Computed values

| formula | space group | case | method | remark | ⁵⁷Fe Fermi contact coupling [MHz] | ⁵⁷Fe dipolar hyperfine parameter A_dip (A∥ = A_iso + 2A_dip) [MHz] |
|---|---|---|---|---|---|---|
| 4H-SiC | - | Feᵢ, 4H polytype, charge +1, spin 3/2, about C3v symmetry, nucleus: Fe with 6 C at 2.08 to 2.37 Å and 6 Si at 2.15 to 2.48 Å, part of the defect and with the most spin | DD-PBE0 on HSE06 geometries | transition-metal guests' couplings missed their lab check; the orbital term is left out, and may be large | -14.7 | 3.31 |
| wurtzite GaN | P6₃mc, no. 186 | V_N-Fe_Ga complex, charge +1, spin 5/2, about Cs symmetry, nucleus: Fe with 3 N at 1.93 to 1.94 Å, part of the defect and with the most spin | PBEsol on HSE06 geometries | transition-metal guests' couplings missed their lab check; the orbital term is left out, and may be large | -6.76 | -0.96 |
| diamond cubic Si | Fd3̄m, no. 227 | Fe_Si, charge +1, spin 3/2, about Cs symmetry, nucleus: Fe with 4 Si at 2.36 to 2.43 Å, part of the defect and with the most spin | HSE06 hybrid DFT | transition-metal guests' couplings missed their lab check; not fully relaxed; may be spin-contaminated; not a gapped ground state in this method; sensitive to the k-mesh; the orbital term is left out, and may be large | -3.99 | 7.13 |